Calculated properties

formula & system & functional & remark & result \\
\hline
a-SiO$_{2}$ with 4.1 Si-CH$_{3}$ groups/nm² & etch step (*O)3Si(CH3) + HF(g) + HF(g) → (*O)3SiF + CH4(g) + HF(g) (HF replacing CH3, with a second HF as the proton's relay), at the Si atom initially coordinated to three O at 1.61, 1.64 and 1.66 Å and one C at 1.84 Å, breaking the 1.84 Å bond, 1.45 nm² supercell & transition-state theory on HSE06-D3(BJ)//r²SCAN+rVV10 with a ωB97M-V cluster correction & r2SCAN+rVV10 missed its lab check on barriers; a higher saddle may lie on the way; may include the release of crowding strain; one patch of a glass that a learned potential made; one site of one small amorphous model & log10 of the rate constant of crossing the barrier in s⁻¹ (from the adsorbed state, 25 °C) -30.1; log10 of the rate constant of crossing the barrier in s⁻¹ (from the adsorbed state, 250 °C) -12.4; log10 of the rate constant of crossing the barrier in s⁻¹ (from the adsorbed state, 600 °C) -3.1 \\
H-terminated Si(110) (one H per surface Si atom) & etch step (*Si)(*SiH)2SiH + H2O(g) + H2O(g) → (*Si)(*SiH)SiH(OH) + *SiH2 + H2O(g) (H2O breaking the Si-Si chain bond, with a second H2O as the proton's relay), 1.25 nm² supercell & transition-state theory on rev-vdW-DF2//r²SCAN+rVV10 & r2SCAN+rVV10 missed its lab check on barriers; a lower path may exist & log10 of the rate constant of crossing the barrier in s⁻¹ (from the adsorbed state, 25 °C) -20.6; log10 of the rate constant of crossing the barrier in s⁻¹ (from the adsorbed state, 250 °C) -8.0; log10 of the rate constant of crossing the barrier in s⁻¹ (from the adsorbed state, 600 °C) -1.5 \\
Si(001) 2×1 surface with the first layer replaced by Ge, without co-adsorbates & reaction SiHCl2* → SiHCl* + Cl* (decomposition of an adsorbed fragment; the group's Cl moves to a surface Ge atom that is three or more bonds from its site, and its Si atom bonds to a surface Ge atom that is two bonds from its site) at the two atoms of one dimer (Ge-SiHCl2 and Ge-H), surface cell area 2.36 nm² & transition-state theory on RPBE//r²SCAN+rVV10 & r2SCAN+rVV10 missed its lab check on barriers; a state with two lone dangling bonds may have a lower, spin-polarized form & log10 of the rate constant of crossing the barrier in s⁻¹ (400 °C) 4.2; log10 of the rate constant of crossing the barrier in s⁻¹ (600 °C) 6.0; log10 of the rate constant of crossing the barrier in s⁻¹ (800 °C) 7.2; log10 of the rate constant of crossing the barrier in s⁻¹ (1000 °C) 8.0 \\